First-principles data

formula & space group & method & modulus of elasticity in shear [GPa] & elastic modulus [GPa] \\
\hline
ScHf$_{2}$N$_{3}$ & P$\bar{3}$m1 & r2SCAN & 183 & 444 \\
LaRh$_{2}$Al$_{3}$ & P6/mmm & r2SCAN & 55 & 144 \\
Cu2MgSiTeSe3 & Pmn21 & r2SCAN+rVV10 & 23 & 62 \\
Mg2V2O7 & P-1 & r2SCAN & 47 & 120 \\
Sr$_{2}$Cu$_{2}$HfS$_{5}$ & C2/m & r2SCAN & 34 & 86 \\
dmitryivanovite (CaAl$_{2}$O$_{4}$) & - & r2SCAN & 49 & 124 \\
MgHg2Se2S & Cmc21 & r2SCAN & 15 & 41 \\
BaZnOSe & Cmcm & r2SCAN & 35 & 88 \\
Ca$_{3}$Pt$_{2}$Ga & Fd$\bar{3}$m & r2SCAN & 32 & 84 \\
AgCr(SO4)2 & C2/m & r2SCAN+rVV10 & 32 & 83 \\
TaNb$_{2}$W$_{8}$ & C2/m & r2SCAN & 125 & 326 \\
V$_{2}$Cr$_{2}$C$_{3}$ & C2/m & r2SCAN & 137 & 334 \\
ordered W$_{0.25}$Mo$_{0.75}$ & Fm$\bar{3}$m & r2SCAN & 136 & 352 \\
edgarbaileyite (Hg$_{6}$Si$_{2}$O$_{7}$) & - & r2SCAN & 24 & 65 \\
Hf$_{2}$Nb$_{3}$Si$_{4}$ & P4$_{1}$2$_{1}$2 & r2SCAN & 116 & 287 \\
full-Heusler Co$_{2}$TiSi & - & r2SCAN & 117 & 299 \\
CuScW$_{2}$O$_{8}$ & P2/c & r2SCAN & 52 & 139 \\
MnCuZn6 & P4/mmm & r2SCAN & 39 & 104 \\
NbV$_{4}$Ni$_{4}$P$_{4}$ & I4/m & r2SCAN & 111 & 284 \\
CsCu$_{2}$Se$_{3}$ & Cmcm & r2SCAN+rVV10 & 11 & 30 \\
BiVSb$_{14}$Te$_{24}$ & Cm & r2SCAN+rVV10 & 19 & 46 \\
ordered Ta$_{1.5}$Nb$_{0.5}$Se & P4mm & r2SCAN+D4 & 47 & 117 \\
Al$_{2}$Hf$_{5}$N$_{3}$ & R$\bar{3}$m & r2SCAN & 131 & 317 \\
SrHf4Se8 & R-3m & r2SCAN & 26 & 63 \\
Y$_{4}$GeSe$_{3}$ & I4/mmm & PBEsol & 50 & 124 \\
RbNiAsO$_{4}$ & R$\bar{3}$ & r2SCAN+U & 27 & 71 \\
HfZrC & C2/m & r2SCAN & 62 & 162 \\
LiZr$_{2}$(AsO$_{4}$)$_{3}$ & R$\bar{3}$c & r2SCAN+rVV10 & 36 & 92 \\
B2 MnZn & Pm-3m & r2SCAN & 38 & 100 \\
Y$_{2}$O$_{2}$Te & I4/mmm & r2SCAN & 43 & 109 \\
GaZr$_{3}$N$_{4}$ & Pm$\bar{3}$m & r2SCAN+rVV10 & 123 & 316 \\
Hf2RuAl3 & P63/mmc & r2SCAN & 101 & 249 \\